- CuPt-type Ga2AsSb: revPBE (remark: doubtful) DOS within ~0.2 eV of EF 0.020 states/eV per atom